Task: estimate the DD-PBE0 on HSE06 geometries result for a substitutional Pd impurity at the Si site in 4H-SiC (4H polytype, charge -1, spin 3/2, on the hexagonal site of Si, about C3v symmetry).
Answer: total carbon spin population 1.67 electrons, total palladium spin population 0.98 electrons and total silicon spin population 0.35 electrons

Task: estimate the HSE06 hybrid DFT result for amorphous indium gallium zinc oxide (In:Ga:Zn = 2:3:1 in atomic ratio) with interstitial oxygen (remark: a learned potential made the glass; not checked against measurements; it may sooner change its charge at some sites; a lower hop is often missed).
Answer: standard deviation over sites of the lowest single-hop barrier (charge -2, the spare oxide ion moves on) 0.29 eV

Task: estimate the PBEsol on HSE06 geometries result for interstitial H (charge +1; 2.0 Å into the amorphous SiO2 from the interface; nearest its centre are H at 0.0 Å, O at 1.0 Å and Si at 2.3 Å) in a stack of amorphous Hf0.5Zr0.5O2 on amorphous SiO2 (remark: atoms' shifts narrowly missed their lab check; one small model of the interface).
Answer: change in O 1s binding energy on introducing the defect (initial-state model, 2-atom average at 3.1 Å from the defect centre) 0.33 eV, initial-state O 1s binding-energy shift caused by the defect (one atom 3.3 Å from the defect's centre, the 4th highest in value of 4 sorts there) 0.32 eV, defect-induced initial-state O 1s binding-energy shift for one atom 3.3 Å from the defect center (3rd highest value among 4 site types at that distance) 0.40 eV, defect-induced initial-state O 1s binding-energy shift for one atom 3.3 Å from the defect center (2nd highest value among 4 site types at that distance) 0.51 eV, defect-induced chemical shift of the oxygen 1s binding energy (initial state, one atom, highest value among 4 environments at 3.3 Å from the defect centre) 0.61 eV and defect-induced Si 2p core-level binding energy shift (initial-state approximation, single atom at 3.4 Å from the defect centre, lower-valued of 2 groups there) 0.20 eV

Q: What does HSE06 on r²SCAN geometries give for an O atom (bonded to 4 In; 3.00 Å from the defect) at an O vacancy (charge +2; the missing O was bonded to 3 In; nearest metals In at 2.1 Å, In at 2.1 Å, In at 2.7 Å, Zn at 3.0 Å and In at 3.8 Å) in amorphous In-Zn mixed oxide with a molar In-to-Zn ratio of 5:1 (remark: such values missed their lab check; a learned potential made the glass)?
A: The C_Q(¹⁷O) is 2.79 MHz.

Q: What does LAK on r²SCAN geometries give for Si3Ge (P-4m2) with Sb on 1.56% of the Ge sites (1.9×10²⁰ cm⁻³) (ordered alloy, periodic array of neutral dopants, at the undoped r2SCAN lattice, no spin-orbit coupling) (remark: the same calculation in HSE06 missed its lab check)?
A: The conductivity effective mass along c (pristine host, rigid-band model, same electron density) is 0.315 m₀ and the optical effective mass perpendicular to the c axis (undoped host, rigid bands, same electron concentration) is 0.557 m₀.

Q: What does r²SCAN+rVV10 give for the band of the bend of OH bonded to Ga and Si (the higher in wavenumber of 2 such; one mode per cell) at the reacting site after the step O-SiH2(NHtBu)* + H2O → O-SiH2(OH)* + tBuNH2 (earlier: SiH2(NHtBu)2 binds at O-H and loses NHtBu as tBuNH2) on amorphous InGaZnO4 with 6.9 OH per nm² (1.2 nm² cell) (remark: such values missed their lab check in r2SCAN+rVV10; one small patch, and a learned potential made the glass; the product may have lower forms)?
A: The harmonic wavenumber is 917 cm⁻¹ and the ω_harm (D in place of H) is 676 cm⁻¹.

Q: What does r2SCAN meta-GGA give for an O atom (bonded to 3 Ga at 1.84 to 1.97 Å) in amorphous In-Ga mixed oxide with a molar In-to-Ga ratio of 1:5 (defect-free, quenched sample 8) (remark: such values missed their lab check; a learned potential made the glass)?
A: The C_Q(¹⁷O) is 7.02 MHz and the EFG asymmetry parameter η is 0.02.

Q: What does r2SCAN meta-GGA give for a pair made of substitutional S and F in an interstitial position in diamond cubic Si [Fd-3m, no. 227] (charge 0, C1 but nearly Cs symmetry, local vibrational mode: the only one, mainly a stretch of Si-F)?
A: The fraction of the mode's kinetic energy localized on the defect's F atom is 0.64, the mode KE fraction on one Si (1.62 Å from defect F) is 0.36 and the angular deviation from ⟨111⟩ of the motion of the fluorine atom in the defect is 8 deg.

Q: What does r2SCAN meta-GGA give for an O atom (bonded to 1 Ga and 2 Zn; 3.42 Å from the defect) at interstitial H (charge -1; as a hydroxyl; nearest metals Ga at 2.5 Å, Ga at 2.8 Å, Ga at 2.8 Å, Ga at 2.8 Å and Zn at 3.2 Å) in amorphous Ga-Zn mixed oxide with a molar Ga-to-Zn ratio of 5:1 (remark: not checked against measurements; a learned potential made the glass; metals trap two of the electrons; without the cell's charged background, about 0.2 eV higher per unit of positive charge; with the core hole its sign may differ)?
A: The initial-state ΔBE(O 1s) vs. the O mean in the defect-free film is -0.24 eV and the change in the atom's initial-state O 1s binding energy on introducing the defect is -0.01 eV.

Q: What does optB86b-vdW on r²SCAN geometries give for Cd diffusion by exchange with a vacancy in RhAl [Pm-3m, no. 221] (on Al's site, paired with a vacancy of Al, rich limits set by the pure elements or spontaneous vacancies, ignoring other compounds) (remark: the same calculation in r2SCAN missed its lab check; diffusion in real samples may be far faster)?
A: The E_a for diffusion, equilibrium c_v, Rh-rich is 2.10 eV and the E_a for diffusion, equilibrium c_v, Al-rich is 3.83 eV.

Q: What does r2SCAN meta-GGA give for a pair made of a substitutional Ga impurity at the Al site and H in an interstitial position in theta-Al2O3 (charge +1, C1 symmetry, local vibrational mode: the highest of 3, mainly a stretch of O-H)?
A: The fraction of the mode's kinetic energy localized on the defect's H atom is 0.89 and the squared amplitude of the normalised mass-weighted eigenvector on one O atom at a distance of 1.09 Å from the defect H is 0.08.

Q: What does r2SCAN meta-GGA give for a single-layer SnS sheet with the SnS-type lattice (at +2% strain along the zigzag axis with the other axis held, in a form that is relaxed from a start with the two planes slid opposite ways, and the metals close together between the chalcogens, on the polar form's lattice) (remark: not checked against measurements)?
A: The relative energy (polar phase set to zero) is 313.36 meV per 4-atom cell.

Q: What does harmonic transition-state theory on optB88-vdW//rev-vdW-DF2 give for the reaction Rh(CF3C(O)CC(CF3)O)* → Rh* + CF3C(O)CC(CF3)O* on Rh(100) (remark: the same calculation in rev-vdW-DF2 missed its lab check on barriers)?
A: The log10 of the backward rate constant in site⁻¹ s⁻¹ at 300 °C and unit coverages is 4.7.

Task: estimate the r²SCAN on r²SCAN+rVV10 geometries result for a C atom (in C2H6Ga; bonded to 2 H, C and Ga) of the adsorbed product of the step O-GaEt2* → O-GaHEt* + CH2=CH2 (earlier: GaEt3 binds at O-H and loses Et as C2H6) on (101) face of alpha-cristobalite SiO2 carrying 4.9 hydroxyls per square nanometre as single silanols (coverage 0.61 per nm²) (remark: the product may have lower forms).
Answer: ground-state QTAIM charge of C -0.35 e, net Bader charge of the core-ionized carbon atom, core-hole charge included -1.17 e and adsorbate's uptake of Bader electrons in response to core ionisation (overstates the charge transfer) 0.13

Task: estimate the ωB97M-V/SMD//B3LYP-D4 with no outer waters and a literature proton hydration energy result for the acid ionization [Sn(C2O4)(OH)2(H2O)2](aq) ⇌ H⁺(aq) + [Sn(C2O4)(OH)3(H2O)]⁻(aq) (ligand, in any protonation state: oxalate) (remark: this method missed its lab check; the method's mean absolute error on like measurements is 4.1 log units).
Answer: dissociation constant (pKa, 25 °C) -2.1 and standard-state reaction Gibbs free energy (25 °C) -11.9 kJ mol⁻¹

Task: estimate the LAK on r²SCAN geometries result for an O atom (bonded to 1 In and 2 Ga; to 2 In and 2 Ga without the defect; 3.69 Å from the defect) at an O vacancy with one H 3.7 Å away (charge +1; as H on metal; the missing O was bonded to 3 In and 2 Zn; the metals nearest to the vacant site are Zn at 2.2 Å, In at 2.2 Å, In at 2.3 Å, In at 2.5 Å and Zn at 2.5 Å) in amorphous 2:1:3 indium-gallium-zinc oxide (remark: such values missed their lab check; a learned potential made the glass; the sign means little, as η is near 1).
Answer: C_Q(¹⁷O) -3.56 MHz

Task: estimate the r²SCAN+rVV10 result for a free-standing (011) slab of monoclinic (P21/c) Hf0.5Zr0.5O2 with 8 cation layers (Hf and Zr in alternate planes, with 3 HF taken up on each face per 38 Å² cell) (remark: not checked against measurements; sensitive to the arrangement of H).
Answer: mean bond length of F bound to 1 cation (at the face with the lower vacuum level) 1.97 Å, mean Bader charge of F bound to 1 cation (at the face with the lower vacuum level) -0.74 e, average metal–fluorine bond distance for F bonded to 2 cations on the side with the lower vacuum level 2.13 angstrom, average net charge from Bader partitioning for fluorine bonded to 2 cations at the surface with the lower vacuum energy level -0.77 e, average metal–oxygen bond distance for O bonded to 3 cations on the side with the lower vacuum level 2.08 angstrom and average net charge from Bader partitioning for oxygen bonded to 3 cations at the surface with the lower vacuum energy level -1.30 e

Task: estimate the r2SCAN meta-GGA result for an O atom (bonded to 2 In and 2 Zn; 2.89 Å from the defect) at interstitial H (charge -1; as a hydroxyl; nearest metals Zn at 2.1 Å, Zn at 2.4 Å, In at 2.7 Å, In at 2.8 Å and In at 2.9 Å) in amorphous In-Zn oxide (In:Zn = 2:1) (remark: not checked against measurements; a learned potential made the glass; it may ionize in a larger cell; metals trap two of the electrons, and in HSE06 such forms are almost never as stable as charge +1; without the cell's charged background, about 0.2 eV higher per unit of positive charge; with the core hole its sign may differ).
Answer: initial-state ΔBE(O 1s) vs. the O mean in the defect-free film 0.05 eV and change in the atom's initial-state O 1s binding energy on introducing the defect -0.01 eV

Q: What does r²SCAN on r²SCAN+rVV10 geometries give for an unsupported (101) nanosheet comprising 6 cationic layers of t-Hf0.5Zr0.5O2 (P42/nmc) (indexed on a 3.6 × 3.6 × 5.2 Å cell, Hf and Zr in alternate planes, with 2 H2O taken up on each face, doped with 1 Ge for Hf per 45 Å² cell, dopants in the outermost cation layer at the face with the higher vacuum level before doping) (remark: not checked against measurements)?
A: The Ge dopant formation energy with rutile GeO2 as source and monoclinic HfO2 as sink is -0.051 eV per Ge.

Task: estimate the r²SCAN+rVV10//rev-vdW-DF2 result for the reaction Hf(N(CH3)2)3(NH2)* → Hf(N(CH3)2)3(NH)* + H* on Hf/N-terminated HfN(100) (remark: this method puts whole depositions too far uphill).
Answer: reaction energy with each species adsorbed separately -0.64 eV

Task: estimate the HISS result for O on N's site with added H near the interface of Si3N4 on the polar faces of GaN (3.9 Å into the GaN from interface 1, the Ga face, (0001), of GaN against Si3N4) (remark: one site in one model; not checked against measurements).
Answer: final-minus-initial energy of the passivation reaction, exchanging atoms with molecular H2, at E_F = E_v + E_g/2 of GaN 1.03 eV

Q: What does r2SCAN meta-GGA give for N diffusion along the Σ3 (111)[1-10] symmetric tilt grain boundary in bcc W (remark: this method missed its lab check)?
A: The energy penalty for substitutional occupancy by N relative to its most stable state there is 1.89 eV and the energy of interstitial N above the most favourable N configuration there is 0.00 eV.

Q: What does rev-vdW-DF2 give for the reaction Al(acac)Cl* → Al(acac)* + Cl* on Al/Ru-terminated RuAl(110) (acac: acetylacetonate) (remark: this method missed its lab check)?
A: The intrinsic activation energy of the surface step, from the adsorbed reactant is 0.53 eV.

Task: estimate the B2GP-PLYP-D3(BJ)//ωB97X-D3(BJ) result for the gas-phase dissociative electron attachment e⁻ + Pd(OH)(hfac) → Pd(OH)⁻ + hfac (hfac: hexafluoroacetylacetonato) (remark: not checked against measurements).
Answer: 0 K thermochemical limit for the reaction 1.65 eV